| Crystal | Space group | Functional | Result |
|---|---|---|---|
| Mn4Co8Ga3Ge | R-3m | r2SCAN | intraband plasma frequency 2.92 eV; root-mean-square Fermi velocity 2.68 ×10⁵ m/s; product of resistivity and mean free path 17.3 ×10⁻¹⁶ Ω m²; minimum plasma frequency 2.84 eV; maximum plasma energy ħω_p 2.96 eV; ρλ product along the best axis 16.7 ×10⁻¹⁶ Ω m² |
| TaAu₄Zn₅ | P4/mmm, no. 123 | r2SCAN | Im ε_inter at ħω = 3 eV 11; Im ε_inter at ħω = 5 eV 6.4 |
| At2Br | C2 | r²SCAN+rVV10 | ⟨q_Bader⟩(At) 0.18 e; ⟨q_Bader⟩(Br) -0.36 e |
| LaRhIrSnP | P4/nmm, no. 129 | r2SCAN | volume 20 Å³/atom |